TlKH2O2 in #38 (at 6 GPa) was studied in rSCAN, where its calculated smallest direct gap equals 2.400 eV.